Calculated properties

wurtzite-structure AlN containing 8.33 at.% zinc and 8.33 at.% silicon relative to total cations, zero pressure, one Al₄₀Zn₄Si₄N₄₈ SQS | r2SCAN+rVV10 | average AIM (Bader) charge of Al: 2.50 e | average AIM (Bader) charge of Zn: 1.10 e | average AIM (Bader) charge of Si: 3.14 e | average AIM (Bader) charge of N: -2.44 e
wurtzite AlN with Zr on 6.25% of the cation sites and compensating vacancies on 2.08% of the cation sites, (0001) film at -1% biaxial strain, one quasi-random Al44Zr3N48 cell | r2SCAN+rVV10 | average AIM (Bader) charge of Al: 2.50 e | average AIM (Bader) charge of Zr: 2.30 e | average AIM (Bader) charge of N: -2.44 e
AlN in the flat-layer P6_3/mmc-type hexagonal structure (planarity imposed), with Zn on 4.17% and Zr on 4.17% of cation sites, zero pressure, one Al₄₄Zn₂Zr₂N₄₈ SQS | r2SCAN+rVV10 | average AIM (Bader) charge of Al: 2.52 e | average AIM (Bader) charge of Zn: 1.15 e | average AIM (Bader) charge of Zr: 2.33 e | average AIM (Bader) charge of N: -2.46 e
wurtzite AlN containing 25 at.% dysprosium relative to total cations, zero pressure, one Al₃₆Dy₁₂N₄₈ SQS | r2SCAN+rVV10 | average AIM (Bader) charge of Al: 2.49 e | average AIM (Bader) charge of Dy: 1.88 e | average AIM (Bader) charge of N: -2.33 e
cubic rocksalt (B1) AlN with calcium and vanadium substituting 16.7% and 8.33% of the cations, respectively, zero pressure, one Al₃₆Ca₈V₄N₄₈ SQS | r2SCAN+rVV10 | average AIM (Bader) charge of Al: 2.52 e | average AIM (Bader) charge of V: 2.01 e | average AIM (Bader) charge of Ca: 1.40 e | average AIM (Bader) charge of N: -2.29 e
ZB Al₀.₈₃Sc₀.₁₇N containing 12.5% lutetium (cation basis), zero pressure, one Al₃₄Sc₈Lu₆N₄₈ SQS | r2SCAN+rVV10 | average AIM (Bader) charge of Al: 2.48 e | average AIM (Bader) charge of Sc: 1.86 e | average AIM (Bader) charge of Lu: 1.90 e | average AIM (Bader) charge of N: -2.31 e
beryllium-substituted bulk AlN in the graphite-like hexagonal phase (sheets held planar, 6.25% of cations substituted, compensated by removing 2.08% of the nitrogen), zero pressure, one Al₄₅Be₃N₄₇ SQS | r2SCAN+rVV10 | average AIM (Bader) charge of Al: 2.52 e | average AIM (Bader) charge of Be: 1.74 e | average AIM (Bader) charge of N: -2.53 e
AlN in the flat-layer P6_3/mmc-type hexagonal structure (planarity imposed), 4.17% of cation sites occupied by Yb, zero pressure, one Al₄₆Yb₂N₄₈ SQS | r2SCAN+rVV10 | average AIM (Bader) charge of Al: 2.52 e | average AIM (Bader) charge of Yb: 1.89 e | average AIM (Bader) charge of N: -2.50 e
wurtzite Al₀.₆₇Sc₀.₃₃N containing 16.7 at.% yttrium relative to total cations, (0001) layer biaxially strained by -1%, one Al₂₄Sc₁₆Y₈N₄₈ quasirandom cell, no configurational averaging | r2SCAN+rVV10 | average AIM (Bader) charge of Al: 2.49 e | average AIM (Bader) charge of Sc: 1.88 e | average AIM (Bader) charge of Y: 1.96 e | average AIM (Bader) charge of N: -2.19 e
wurtzite-structure AlN containing 8.33 at.% magnesium and 8.33 at.% hafnium relative to total cations, zero pressure, one Al₄₀Mg₄Hf₄N₄₈ SQS | r2SCAN+rVV10 | average AIM (Bader) charge of Al: 2.50 e | average AIM (Bader) charge of Mg: 1.69 e | average AIM (Bader) charge of Hf: 2.33 e | average AIM (Bader) charge of N: -2.42 e
Al₀.₆₇Sc₀.₃₃N in the flat-layer P6_3/mmc-type hexagonal structure (planarity imposed), 8.33% of cation sites occupied by Ga, on a wurtzite-phase (0001) template at -3% epitaxial strain, single quasirandom Al₂₈Sc₁₆Ga₄N₄₈ supercell | r2SCAN+rVV10 | average AIM (Bader) charge of Al: 2.51 e | average AIM (Bader) charge of Sc: 1.84 e | average AIM (Bader) charge of Ga: 1.66 e | average AIM (Bader) charge of N: -2.22 e
wurtzite AlN with Zn on 33.3% of the cation sites and Ta on 16.7% of the cation sites, stress-free, one quasi-random Al24Zn16Ta8N48 cell | r2SCAN+rVV10 | average AIM (Bader) charge of Al: 2.50 e | average AIM (Bader) charge of Ta: 2.51 e | average AIM (Bader) charge of Zn: 1.10 e | average AIM (Bader) charge of N: -2.04 e
Al₀.₇₅Sc₀.₂₅N in the flat-layer P6_3/mmc-type hexagonal structure (planarity imposed), 12.5% of cation sites occupied by Lu, zero pressure, one Al₃₀Sc₁₂Lu₆N₄₈ SQS | r2SCAN+rVV10 | average AIM (Bader) charge of Al: 2.50 e | average AIM (Bader) charge of Lu: 1.92 e | average AIM (Bader) charge of Sc: 1.88 e | average AIM (Bader) charge of N: -2.28 e
wurtzite AlN containing 25 at.% yttrium relative to total cations, zero pressure, one Al₃₆Y₁₂N₄₈ SQS | r2SCAN+rVV10 | average AIM (Bader) charge of Al: 2.49 e | average AIM (Bader) charge of Y: 1.97 e | average AIM (Bader) charge of N: -2.36 e
wz-AlN containing compensating V_cation (4.17% of cation sites) and V_N (4.17% of N sites), supercell of Al₄₆N₄₆, σij = 0 for all components | r2SCAN+rVV10 | average AIM (Bader) charge of Al: 2.50 e | average AIM (Bader) charge of N: -2.50 e
wurtzite Al₀.₇₅Sc₀.₂₅N containing 8.33 at.% lanthanum relative to total cations, (0001) layer biaxially strained by +1%, one Al₃₂Sc₁₂La₄N₄₈ quasirandom cell, no configurational averaging | r2SCAN+rVV10 | average AIM (Bader) charge of Al: 2.48 e | average AIM (Bader) charge of La: 1.80 e | average AIM (Bader) charge of Sc: 1.89 e | average AIM (Bader) charge of N: -2.28 e
AlN in the flat-layer P6_3/mmc-type hexagonal structure (planarity imposed), with Ca on 8.33% and Si on 8.33% of cation sites, on a wurtzite-phase (0001) template at -3% epitaxial strain, single quasirandom Al₄₀Ca₄Si₄N₄₈ supercell | r2SCAN+rVV10 | average AIM (Bader) charge of Al: 2.49 e | average AIM (Bader) charge of Ca: 1.43 e | average AIM (Bader) charge of Si: 3.12 e | average AIM (Bader) charge of N: -2.45 e
polar orthorhombic (Pca21) Hf0.5Zr0.5O2 with Al on 6.25% of the cation sites and compensating vacancies on 1.56% of the O sites, clamped to the polar phase's (001) plane at 0% biaxial strain, in its own lowest orientation, one quasi-random Hf15Zr15Al2O63 cell | r2SCAN+rVV10 | average AIM (Bader) charge of Al: 2.59 e | average AIM (Bader) charge of Hf: 2.73 e | average AIM (Bader) charge of Zr: 2.69 e | average AIM (Bader) charge of O: -1.37 e
wurtzite AlN containing 8.33 at.% gadolinium relative to total cations, (0001) layer biaxially strained by -2%, one Al₄₄Gd₄N₄₈ quasirandom cell, no configurational averaging | r2SCAN+rVV10 | average AIM (Bader) charge of Al: 2.50 e | average AIM (Bader) charge of Gd: 1.85 e | average AIM (Bader) charge of N: -2.44 e
silicon-doped wurtzite Al₀.₇₅Sc₀.₂₅N (6.25% of the cation sites) with 2.08% compensating cation vacancies, (0001) layer biaxially strained by +3%, one Al₃₂Sc₁₂Si₃N₄₈ quasirandom cell, no configurational averaging | r2SCAN+rVV10 | average AIM (Bader) charge of Al: 2.49 e | average AIM (Bader) charge of Sc: 1.90 e | average AIM (Bader) charge of Si: 3.11 e | average AIM (Bader) charge of N: -2.33 e
layered hexagonal (held flat) AlN with Mg on 25% of the cation sites and Ti on 25% of the cation sites, stress-free, one quasi-random Al24Mg12Ti12N48 cell | r2SCAN+rVV10 | average AIM (Bader) charge of Al: 2.52 e | average AIM (Bader) charge of Mg: 1.71 e | average AIM (Bader) charge of Ti: 2.05 e | average AIM (Bader) charge of N: -2.20 e
polar orthorhombic (Pca21) Hf0.5Zr0.5O2 with Al on 6.25% of the cation sites and W on 3.12% of the cation sites, stress-free, one quasi-random Zr15Hf14Al2WO64 cell | r2SCAN+rVV10 | average AIM (Bader) charge of Al: 2.60 e | average AIM (Bader) charge of Hf: 2.73 e | average AIM (Bader) charge of Zr: 2.69 e | average AIM (Bader) charge of W: 3.14 e | average AIM (Bader) charge of O: -1.36 e
wurtzite-structure AlN containing 8.33 at.% magnesium and 8.33 at.% silicon relative to total cations, (0001) layer biaxially strained by -2%, one Al₄₀Mg₄Si₄N₄₈ quasirandom cell, no configurational averaging | r2SCAN+rVV10 | average AIM (Bader) charge of Al: 2.50 e | average AIM (Bader) charge of Mg: 1.69 e | average AIM (Bader) charge of Si: 3.16 e | average AIM (Bader) charge of N: -2.49 e
Al₀.₆₇Sc₀.₃₃N in the flat-layer P6_3/mmc-type hexagonal structure (planarity imposed), 4.17% of cation sites occupied by Y, zero pressure, one Al₃₀Sc₁₆Y₂N₄₈ SQS | r2SCAN+rVV10 | average AIM (Bader) charge of Al: 2.51 e | average AIM (Bader) charge of Sc: 1.88 e | average AIM (Bader) charge of Y: 1.95 e | average AIM (Bader) charge of N: -2.27 e
ZB AlN containing 33.3% gallium (cation basis), zero pressure, one Al₃₂Ga₁₆N₄₈ SQS | r2SCAN+rVV10 | average AIM (Bader) charge of Al: 2.49 e | average AIM (Bader) charge of Ga: 1.64 e | average AIM (Bader) charge of N: -2.21 e
NaCl-type Al₀.₈₃Sc₀.₁₇N with In substituting 12.5% of the cations, zero pressure, one Al₃₄Sc₈In₆N₄₈ SQS | r2SCAN+rVV10 | average AIM (Bader) charge of Al: 2.52 e | average AIM (Bader) charge of Sc: 1.90 e | average AIM (Bader) charge of In: 1.70 e | average AIM (Bader) charge of N: -2.32 e
AlN in the flat-layer P6_3/mmc-type hexagonal structure (planarity imposed), 16.7% of cation sites occupied by Lu, on a wurtzite-phase (0001) template at -3% epitaxial strain, single quasirandom Al₄₀Lu₈N₄₈ supercell | r2SCAN+rVV10 | average AIM (Bader) charge of Al: 2.51 e | average AIM (Bader) charge of Lu: 1.92 e | average AIM (Bader) charge of N: -2.41 e
rock salt AlN with Li on 4.17% of the cation sites and Ti on 8.33% of the cation sites, stress-free, one quasi-random Al42Ti4Li2N48 cell | r2SCAN+rVV10 | average AIM (Bader) charge of Al: 2.54 e | average AIM (Bader) charge of Li: 0.88 e | average AIM (Bader) charge of Ti: 2.10 e | average AIM (Bader) charge of N: -2.44 e
polar orthorhombic (Pca21) ZrO2 with Al on 12.5% of the cation sites and compensating vacancies on 3.12% of the O sites, with the dopants filling adjacent cation planes in turn, normal to the polar phase's a axis, stress-free, Zr28Al4O62 cell | r2SCAN+rVV10 (remark: the polar phase is strongly distorted) | average AIM (Bader) charge of Al: 2.59 e | average AIM (Bader) charge of Zr: 2.68 e | average AIM (Bader) charge of O: -1.38 e
(Zn, O)-codoped zb-AlN (Zn on 8.33% of cation sites, O on 8.33% of anion sites), zero pressure, one Al₄₄Zn₄N₄₄O₄ SQS | r2SCAN+rVV10 | average AIM (Bader) charge of Al: 2.50 e | average AIM (Bader) charge of Zn: 1.11 e | average AIM (Bader) charge of O: -1.66 e | average AIM (Bader) charge of N: -2.45 e
ZrO₂, tetragonal, S.G. P42/nmc, cation sites 6.25% Al and 6.25% Ta, lattice-matched to the polar phase's (001) plane under -2% biaxial strain, own minimum-energy orientation, cation disorder from a single Zr₂₈Al₂Ta₂O₆₄ SQS | r2SCAN+rVV10 (remark: the tetragonal cell is distorted, and is tetragonal only on average) | average AIM (Bader) charge of Al: 2.59 e | average AIM (Bader) charge of Zr: 2.69 e | average AIM (Bader) charge of Ta: 3.04 e | average AIM (Bader) charge of O: -1.35 e
wurtzite AlN with La on 16.7% of the cation sites, with the dopants filling adjacent basal planes in turn, stress-free, Al40La8N48 cell | r2SCAN+rVV10 | average AIM (Bader) charge of Al: 2.48 e | average AIM (Bader) charge of La: 1.69 e | average AIM (Bader) charge of N: -2.35 e